Task: estimate the rev-vdW-DF2 result for a sheet of SiTe in Cmc2₁ (1 layer thick).
Answer: formation energy 0.12 eV per atom